DFT results

crystal  space group  system  method  remark  result
MgLa4Ru  F-43m  -  r2SCAN  -  E_f -0.24 eV per atom
tetragonal ZrCoSi  No. 129  -  HSE06  -  calculated band gap 0.00 eV
orthorhombic CaSiN2  No. 33  As_N (site 2 of 2), 1 in 16  SevenNet-0 (machine-learned potential)  -  substitution energy 3.34 eV
orthorhombic NaOsO3(001) surface  No. 62  10.6 Å film  MACE-MPA-0 (machine-learned potential)  -  γ_surf 1.01 J m⁻²
NpSeO5  -  2D form  HSE06  -  calculated HOMO-LUMO energy gap ΔE_HL 3.433 eV; maximum local spin moment 0.789 μB
Ca2Ru2O7  I41/amd  -  r2SCAN  -  electronic density of states near the Fermi level (within about 0.4 eV) 0.655 states/eV per atom
MgSc2InN  P4/mmm  -  r2SCAN  -  electronic density of states near the Fermi level (within about 0.4 eV) 0.200 states/eV per atom
orthorhombic ordered Cd0.5Hg0.5S(100) surface  No. 33  14.3 Å film  HSE06  -  average nearest-neighbor distance ⟨d_NN⟩ 2.499 Å; vertical distance between the film's topmost and bottommost nuclei 12.45 Å; shortest interatomic contact 2.410 Å
rhombohedral Hf4TeS3H4Br4  No. 160  -  optPBE-vdW  -  atomic volume 19.5 Å3/atom
monoclinic TlHF2  No. 12  -  WC  -  atomic volume 19.2 Å3/atom
trigonal Ge10Si3C3  No. 156  -  r2SCAN  -  electronic density of states near the Fermi level (within about 0.4 eV) 0.130 states/eV per atom
tetragonal ordered In0.5Al0.25Ga0.25Ag3  No. 139  -  PET-MAD-S 1.6 (machine-learned potential)  -  compression modulus 78 GPa
KRbCd2F6  Fm-3m  -  AM05  doubtful  hole conductivity effective mass (directional harmonic mean) 0.953 m0
cubic B4As3P  No. 215  -  HSE06  -  threshold energy for strong absorption (10 per micrometer) 4.223 eV; R at 589 nm 24.71 %; 589 nm refractive index 2.977; k (589 nm) 0.003; 193 nm refractive index 5.158; k (193 nm) 2.136
L12 Ni3Fe  Pm-3m  (311) surface, 6.3 Å film  PBEsol  -  average nearest-neighbor distance ⟨d_NN⟩ 2.375 Å; vertical distance between the film's topmost and bottommost nuclei 5.003 Å; shortest interatomic contact 2.362 Å
In3B2P2As3  Cm  Si substituting for P (3-fold site), 1 in 6  N12  -  electronic density of states near the Fermi level (within about 0.4 eV) 0.128 states/eV per atom